Formula & Symmetry & Method & ρ_calc [g/cm³] & Nearest-neighbor distance averaged over all atoms [Å] & Lattice parameter a [Å] & b [Å] & Unit-cell edge length c [Å] & Mean interatomic distance between niobium and its 6 nearest neighbouring atoms [Å] \\
\hline
AlCN3NbTa2 & #25 & r2SCAN & 10.74 & 2.116 & 3.036 & 4.347 & 6.278 & 2.274 \\